First-principles data

* Be4AlAsSe4 in Cmc2_1: DFT-HSE06 formation energy -0.8 eV per atom
* Y8O7 in Fm-3m: DFT-r2SCAN formation energy -2.8 eV per atom
* Ti8NbGa2SbH3 in P4/mmm: DFT-PBEsol formation energy -0.4 eV per atom
* Li4RhH5 in I4/m: DFT-r2SCAN formation energy -0.5 eV per atom
* PdP2 in Pa-3: DFT-r2SCAN formation energy -0.4 eV per atom
* YMgGe in I4/mmm: DFT-r2SCAN formation energy -0.8 eV per atom
* InMoS2 in P-6m2: DFT (LDA) formation energy -0.7 eV per atom
* MnAl4As2P2Se in Imm2: DFT-HSE06 formation energy -0.7 eV per atom
* InPb4Bi in Amm2: DFT-r2SCAN formation energy 0.0 eV per atom
* Cu3VO4 in C2: r2SCAN+U formation energy -1.3 eV per atom
* FeCoBe8AlSi in R3m: DFT-r2SCAN formation energy -0.2 eV per atom
* MgZn2P2 in P-3m1: DFT-r2SCAN formation energy -0.5 eV per atom